{"formula": "Cu(111) (clean surface)", "case": "surface Cu atom (bonded to 9 Cu, and to O of the adsorbate; 0.1 Å above the adsorbate-free surface's top heavy atom) beside intact adsorbed acetone, adsorption density 1.14 nm⁻²", "xc": "PBEsol ΔSCF on r²SCAN+rVV10 geometries", "EB(Cu 2p3/2) (EF = 0, calibrated to one experimental line) [eV]": 932.47, "Cu 2p3/2 binding energy shift relative to the substrate peak [eV]": -0.34}